First-principles data

clean Pt(111), surface Pt atom (bonded to 9 Pt, and to C of the adsorbate; 0.2 Å above the adsorbate-free surface's top heavy atom) beside intact adsorbed pyridine, 0.94 nm⁻² coverage / RPBE ΔSCF on r2SCAN+rVV10 geometries (remark: its lab check passed, but had no case like this) / Pt 4f7/2 core-level binding energy (CLBE, Fermi-level reference, aligned to one measured peak) 71.25 eV / Pt 4f7/2 binding energy shift relative to the substrate peak 0.19 eV